{"formula": "β-Ga2O3", "sg": "C2/m", "case": "Mn on Ga's site, in its lowest form at each charge", "xc": "DD-r2SCAN", "remark": "not checked against measurements", "relaxation volume ΔV_rel of the -1 charge state, Fermi energy at the valence band edge [Å³]": 7.2, "charge-state -1 relaxation volume, Fermi level pinned to the conduction band edge [Å³]": 0.0}
{"formula": "RuSc3C4", "sg": "Immm, orthorhombic", "case": "relaxed using the r2SCAN functional, a the shortest axis and c the longest", "xc": "LAK", "remark": "the lattice has imaginary phonons at 295 K in one or more functionals", "average Fermi velocity [×10⁵ m/s]": 3.91}
{"formula": "amorphous Si3N4 with 4.3 NH2 and 4.3 NH per nm²", "case": "reaction C5HF6O2* + H2 → Hhfac + H* at a full inhibitor layer of hexafluoroacetylacetone (enol) (bound by Hhfac + NH2* → C5HO2F6* + NH3; 1.7 per nm²), 1.16 nm² cell", "xc": "r2SCAN+rVV10", "remark": "one patch of a glass that a learned potential made; the slab has a lower form", "d_TS(H–O) of the bond formed in the reaction [angstrom]": 1.37, "d_TS(H–Si) of the bond formed in the reaction [angstrom]": 1.71, "H-H separation in the transition state, bond broken in the reaction [angstrom]": 0.88, "d_TS(O–Si) of the bond cleaved in the reaction [angstrom]": 1.91, "lower bound on the imaginary frequency of the transition state [cm^-1]": 531, "ZPE(TS) − ZPE(separated reactants) [eV]": 0.16}
{"formula": "amorphous InGaZnO4 (cooled at 270 K/ps)", "case": "Ga atom (bonded to 4 O; 3.65 Å from the defect) at interstitial H (charge +1; as a hydroxyl; nearest metals In at 2.7 Å, Zn at 2.8 Å, In at 2.8 Å, In at 3.1 Å and In at 3.1 Å)", "xc": "HSE06 on r2SCAN geometries", "remark": "such values missed their lab check; a learned potential made the glass; includes a lasting rearrangement of the glass", "⁷¹Ga quadrupole coupling C_Q (eQV_zz/h) [MHz]": 17.8}
{"formula": "dissociative attachment (e + GeS → Ge + S⁻, gas phase)", "xc": "PBE0-D3(BJ)//ωB97X-D3(BJ)", "remark": "not checked against measurements; an atom's spin-orbit lowering may be too small", "thermodynamic energy threshold E_thr at 0 K [eV]": 3.49}
{"formula": "RhSi thermal ALD (Rh(acac)3/purge/Si3H8/purge) on Si-terminated MnP-type RhSi(011) in the b < a < c setting", "case": "doses: 10 Pa for 2 s then 100 Pa for 10 s, with 5 s purges, acac: acetylacetonate", "xc": "a mean-field microkinetic model on r2SCAN+rVV10//rev-vdW-DF2 (worse than guessing on published processes)", "remark": "this model missed its lab check; growth from the precursor alone may be false; the model has no sink for the precursor's carbon, so any that stays limits growth; no growth of RhSi, with solid SiO2 favoured; that may be false, as this functional puts deposition too far uphill", "net growth per cycle of rhodium at a deposition temperature of 300 °C [atoms/nm²]": 0.00, "net growth per cycle of silicon at a deposition temperature of 300 °C [atoms/nm²]": 0.00}
{"formula": "WSe2 monolayer supported on a polar α-In2Se3-like Ga2Se3 monolayer", "case": "WSe2 (2×2) rotated 30° on the four-coordinate face of the polar monolayer (√3×√3), the latter strained to match and polarized toward the interface", "xc": "HSE06 on r2SCAN+rVV10 geometries", "remark": "not checked against measurements", "valence band offset (WSe2 VBM minus polar-layer VBM) [eV]": -0.069, "valence band maximum of WSe2 relative to the vacuum level below the polar layer [eV]": -6.769, "CBO (WSe2 CBM minus polar-layer CBM) [eV]": 0.098, "WSe2 conduction band edge position versus the vacuum level outside the polar layer's bottom surface [eV]": -4.734}
{"formula": "Si", "sg": "Fd-3m", "case": "interstitial K at the coherent twin boundary on (111), charge +1, relative to its lowest site in the bulk", "xc": "HSE06 on r2SCAN geometries (VASP)", "remark": "not checked against measurements", "relative energy of the site adjacent to 6 silicon atoms at a distance of 0.0 Å from the middle of the fault [eV]": -1.563}
{"formula": "Mg/Ti co-substituted wurtzite AlN with cation-site fractions of 12.5% Mg and 12.5% Ti", "case": "0 GPa, one Al36Mg6Ti6N48 quasirandom supercell, spatially uniform +P to −P switching through P6_3/mmc", "xc": "DFT (r2SCAN)", "remark": "not checked against measurements", "energy barrier for polarization reversal [meV per formula unit]": 118.9, "ΔE(reversed − initial), same dopant site occupancy [meV per formula unit]": -3.2, "half the switched polarization along c [μC/cm²]": 126.2}
{"formula": "(111) surface of iridium with 25% of its fcc hollows occupied by oxygen in a 2×2 superstructure", "case": "W atom (in C4O4W; bonded to 4 C, and to O and 2 Ir of the surface) of reacted W(CO)6 (split into C4O4W (on Ir and O) and 2 × CO (on Ir)), surface coverage 0.98 nm⁻²", "xc": "r2SCAN on r2SCAN+rVV10 geometries", "remark": "other products may be lower", "ground-state Bader charge of W [e]": 1.57, "Bader charge of W with the core hole (hole charge included) [e]": 1.21, "increase in the adsorbate's Bader electron population with the core hole (an overestimate of the charge transfer)": 1.06}
{"formula": "amorphous Al2O3 surface with an OH density of 7.2 nm⁻²", "case": "reaction Ru(chd)(CO)3 → Ru(chd)(CO)2* + CO (Ru(chd)(CO)3 = tricarbonyl(1,3-cyclohexadiene)ruthenium), lateral cell area 1.11 nm², under 10 Pa of gas", "xc": "transition-state theory on ωB97M-V//r2SCAN+rVV10", "remark": "r2SCAN+rVV10 missed its lab check on sticking probabilities; one patch of a glass that a learned potential made; other bonds change too; the slab has a lower form", "base-10 logarithm of the per-site net rate in s⁻¹ at 150 °C, assuming no competing reactions": -9.0, "base-10 logarithm of the per-site net rate in s⁻¹ at 250 °C, assuming no competing reactions": -7.5, "base-10 logarithm of the per-site net rate in s⁻¹ at 350 °C, assuming no competing reactions": -6.4, "base-10 logarithm of the per-site net rate in s⁻¹ at 450 °C, assuming no competing reactions": -5.6}
{"formula": "molecular N2 trapped interstitially in an amorphous In/Ga/Zn oxide, In:Ga:Zn = 3:2:1", "case": "E_F = E_C, N2 gas reference", "xc": "HSE06 (relaxed in HSE06)", "remark": "a learned potential made the glass; not checked against measurements; without dispersion", "SD of E_f over sites next to voids (q = 0) [eV]": 0.46}
{"formula": "amorphous Ta2O5 surface with an OH density of 4.7 nm⁻²", "case": "full inhibitor layer of (dimethylamino)trimethylsilane (bound by SiMe3(NMe2) + H* → SiC3H9* + C2H7N), 1.27 nm² supercell, coverage of 3.9 molecules/nm²", "xc": "r2SCAN+rVV10", "remark": "one patch of a glass that a learned potential made; the slab has a lower form", "average length of the Si–O bonds anchoring the molecules to the surface [angstrom]": 1.66, "mean net Bader charge of the largest adsorbed fragment per molecule [e]": 0.86, "change in cell dipole moment relative to the uninhibited surface, positive with the positive end outward [e Å]": 0.23}
{"formula": "vacuum-separated HfO2 (001) slab containing 6 cation planes and constructed from the tetragonal structure (space group P42/nmc)", "case": "both surfaces with 1 × (2 F in place of one O) per 25 Å² cell each, indexed to a 3.6 Å × 3.6 Å × 5.2 Å cell", "xc": "LDA on r2SCAN+rVV10 geometries", "remark": "not checked against measurements; the film left that phase as it relaxed, and what it became depends on the search", "excess energy normalised to surface area, averaged over both sides, taking the crystal and free HF and H2O at 0 K as zero [J/m²]": -0.128, "excess energy over the bulk monoclinic (P21/c) polymorph and free HF and H2O molecules at 0 K [meV per cation]": 80.7, "ΔE_rxn per O exchanged for 2 F (clean-slab reference, HF consumed, H2O formed, negative if favored) [eV]": -2.977, "magnitude of the vacuum-level step across the film [eV]": 0.00}
{"formula": "organosilicate glass (SiCOH) with one methyl group to three Si (modelled as Si30C10O55H30)", "case": "one H2O molecule", "xc": "transition-state theory on r2SCAN on r2SCAN+rVV10 geometries", "remark": "not checked against measurements; the glass is a bond-switching model; uncertain by an order of magnitude or more; a real film may be far more permeable; in some cells one of the path's saddles is unconfirmed, so the barrier may be too low, or a lower path may be missing", "log10 P (P in mol m⁻¹ s⁻¹ Pa⁻¹, dilute gas, 200 °C, median of 5 cells)": -17.2, "log10 P (P in mol m⁻¹ s⁻¹ Pa⁻¹, dilute gas, 400 °C, median of 5 cells)": -16.4}
{"formula": "amorphous SiO2 with 4.1 OH per nm²", "case": "reaction [C2H3O2]* + Ru(EtCp)(dmpd) → dmpd* + [C2H3O2]Ru(EtCp)* (Ru(EtCp)(dmpd) = (2,4-dimethylpentadienyl)(ethylcyclopentadienyl)ruthenium) at a full inhibitor layer of acetic acid (bound by AcOH + OH* → C2H3O2* + H2O; 3.4 per nm²), 1.45 nm² cell", "xc": "optB88-vdW//r2SCAN+rVV10", "remark": "not checked against measurements; one patch of a glass that a learned potential made; the slab has a lower form", "reaction energy from the separated reactants to the adsorbed products [eV]": -0.18, "reaction energy from the separated reactants to the separated products [eV]": 1.81}
{"formula": "t-phase Hf0.5Zr0.5O2 (P42/nmc) with 3.12% Ca (cation-site basis) and 1.56% compensating O vacancies (O-site basis)", "case": "lattice-matched to the polar phase's (111) plane under +1% biaxial strain, own minimum-energy orientation, cation disorder from a single Zr16Hf15CaO63 SQS", "xc": "DFT (LDA)", "remark": "not checked against measurements", "calculated energy band gap (counting any defect levels) [eV]": 4.1}
{"formula": "adsorbate-free Mo (110) facet", "case": "surface Mo atom (bonded to 10 Mo, and to N of the adsorbate; 0.1 Å above the adsorbate-free surface's top heavy atom; one of 2 alike) beside reacted Sn(NMe2)4 (split into C4H12N2Sn (on Mo) and 2 × C2H6N (on Mo)), surface coverage 0.89 nm⁻²", "xc": "r2SCAN ΔSCF on r2SCAN+rVV10 geometries", "remark": "its lab check passed, but had no case like this; other products may be lower", "Mo 3d5/2 core-level binding energy relative to E_F (calibrated against one experimental peak) [eV]": 227.74, "ΔBE(Mo 3d5/2) vs. the substrate peak [eV]": -0.16, "initial-state Mo 3d5/2 chemical shift referenced to the substrate signal [eV]": -0.06, "Mo 3d5/2 XPS shift due to final-state effects, measured from the substrate's own peak [eV]": -0.10}
{"formula": "gas-phase reaction PdCp(allyl) + HF → PdCpF + propene", "xc": "r2SCAN-D4//PBE0-D3(BJ)", "remark": "not checked against measurements; the saddle lies below the separated products; the products need a change of spin; the barrier from the reactants' complex may be much higher", "one-step activation enthalpy at 298 K relative to the separated reactants [kJ/mol]": 58.3}
{"formula": "Te-doped InP (F-43m, 7.3×10²⁰ cm⁻³, 3.7% of P sites substituted)", "case": "r2SCAN+rVV10-optimized lattice of the undoped material, ordered uncharged dopants", "xc": "DFT (r2SCAN)", "remark": "the same calculation in HSE06 missed its lab check", "SOC-induced change in the optical effective mass (undoped host, rigid-band approximation, same electron concentration) [%]": 1}
{"formula": "electron-induced heterolytic cleavage SnF4(OH2) → SnF3(OH2)⁺ + F⁻ in the gas phase", "xc": "r2SCAN-D4//ωB97X-D3(BJ)", "remark": "not checked against measurements", "thermodynamic energy threshold E_thr at 0 K [eV]": 9.74}
{"formula": "ThMn12-type titanium dodecaberyllide", "case": "crystal structure from r2SCAN", "xc": "HSE06 + Boltzmann transport with a constant mean free path", "remark": "the same calculation in r2SCAN missed its lab check; so anisotropic that a polycrystal's value can lie far from the mean", "ordinary R_H (B ∥ a, B → 0, 295 K) [×10⁻¹⁰ m³/C]": 1.54, "low-field ordinary Hall coeff. (295 K, B ∥ c, n-type negative) [×10⁻¹⁰ m³/C]": 6.13, "direction-averaged ordinary low-field Hall coefficient R_H at 295 K (negative for electrons) [×10⁻¹⁰ m³/C]": 3.07}
{"formula": "3C polytype of SiC (F-43m) in which tin substitutes for 0.926% of the carbon atoms (4.5×10²⁰ dopants per cm³)", "case": "neutral dopants in a periodic supercell, undoped r2SCAN lattice parameters, without SOC", "xc": "LAK on r2SCAN geometries", "remark": "not checked against measurements", "number of free carriers per dopant atom in the host bands": 0.00}
{"formula": "free pair of neutral strontium and xenon atoms", "case": "lowest-energy state found, ratio of the interatomic potential to the unscreened nuclear repulsion", "xc": "scalar-relativistic r2SCAN", "remark": "not checked against measurements", "screening function Φ(R = 3.75 Å)": 1.61e-05, "screening function Φ(R = 4 Å)": 1.04e-05, "screening function Φ(R = 4.4 Å)": 4.58e-06}
{"formula": "aluminium nitride", "case": "point defect Ge_Al, lowest-energy configuration for each charge state", "xc": "hybrid DFT (HSE06)", "remark": "not checked against measurements", "defect level E(+1/-1) − E_v, hydrostatic strain with ΔV/V₀ = -1.5% [eV]": 4.859, "defect level E(+1/-1) − E_v, hydrostatic strain with ΔV/V₀ = +1.5% [eV]": 4.690, "Fermi level above E_V at which the stable charge state changes between +1 and -1, with -2% biaxial strain in the (001) plane [eV]": 4.995, "Fermi level above E_V at which the stable charge state changes between +1 and -1, with +2% biaxial strain in the (001) plane [eV]": 4.516, "Fermi level above E_V at which the stable charge state changes between +1 and -1, at -1% strain under uniaxial stress along [100] [eV]": 4.819, "Fermi level above E_V at which the stable charge state changes between +1 and -1, at +1% strain under uniaxial stress along [100] [eV]": 4.728}
{"formula": "gaseous YCl3", "case": "name: yttrium trichloride", "xc": "ωB97X-D3(BJ)", "Hirshfeld charge on Y [e]": 0.87, "Hirshfeld net atomic charge on each chlorine [e]": -0.29}
{"formula": "reaction Ru(dmpd)* + O* → Ru* + CH3C(CH2)CHC(CH3)CH2O* on Ru(10-11)", "case": "dmpd: 2,4-dimethylpentadienyl", "xc": "harmonic transition-state theory on r2SCAN+rVV10//rev-vdW-DF2", "remark": "the same calculation in rev-vdW-DF2 missed its lab check on barriers; the saddle is only one stage's, and another may be higher; a much lower path may exist; DFT didn't follow the whole path", "log10 of the forward rate constant in s⁻¹ at 200 °C, per site at unit coverages": -22.0, "log10 of the forward rate constant in s⁻¹ at 300 °C, per site at unit coverages": -15.6, "log10 of the forward rate constant in s⁻¹ at 400 °C, per site at unit coverages": -11.1, "log10 of the reverse rate constant in s⁻¹ at 300 °C, per site at unit coverages": -5.0}
{"formula": "dissociative electron attachment to gas-phase SbBr2(NH2) yielding SbBr(NH2)⁻ + Br", "xc": "PBE0-D3(BJ)//ωB97X-D3(BJ)", "remark": "not checked against measurements", "thermodynamic energy threshold E_thr at 0 K [eV]": 1.43}
{"formula": "gas-phase reaction InH2(NEtMe) → InH(NEtMe) + H", "xc": "ωB97M-V//PBE0-D3(BJ)", "remark": "not checked against measurements", "BDE_298 [kJ/mol]": 304.6, "Gibbs energy change on reaction at 298 K and 1 bar [kJ/mol]": 269, "Gibbs energy change on reaction at 500 K and 1 bar [kJ/mol]": 245, "Gibbs energy change on reaction at 700 K and 1 bar [kJ/mol]": 220}
{"formula": "perovskite SrTiO3 with 1 Zr for Ti in 4 formula units", "case": "(001) film at -1% biaxial strain, space group P1, pseudocubic axes a ≤ b", "xc": "r2SCAN+rVV10", "remark": "not checked against measurements; for one orientation of the dopants; omits the quantum motion that keeps real SrTiO3 non-polar; includes local shifts around the defects", "site-averaged Ti polar displacement δ_a [angstrom]": 0.005, "average polar displacement of Ti along b [angstrom]": 0.004, "mean polar off-centring of titanium along the c axis [angstrom]": 0.092}
{"formula": "bare TiSi2 (001) substrate (C54 phase)", "case": "Si atom (bonded to 2 H and 2 N, and to Si of the surface) of intact adsorbed SiH2(NEt2)2, surface coverage 0.64 nm⁻²", "xc": "PBEsol ΔSCF on r2SCAN+rVV10 geometries", "remark": "its lab check passed, but had no case like this; the thin slab distorts; the surface is metastable, as it has a lower form; partly dissociated, with a bond stretched by over 18%", "Si 2p3/2 core-level binding energy relative to E_F (calibrated against one experimental peak) [eV]": 100.10, "ΔBE(Si 2p3/2) vs. the substrate peak [eV]": 0.94}
{"formula": "a-In2O3", "case": "O atom (neighbours In at 2.05 Å (which has 6 O), In at 2.11 Å (6 O), In at 2.20 Å (6 O), In at 2.23 Å (6 O)), melt-quench model no. 4, without defects, 1 eV smearing, energy calibration from the experimental ZnO peak position", "xc": "r2SCAN with half a core hole", "remark": "such values missed their lab check; a learned potential made the glass", "onset energy of the oxygen K-edge NEXAFS spectrum at the 0.25 Mb level [eV]": 532.18, "E_centroid (O K-edge XAS, 528–548 eV) [eV]": 538.52, "position of the 1st of 2 absorption peaks at the O K edge [eV]": 533.8, "O K-edge XAS peak position (peak 2 of 2) [eV]": 538.6}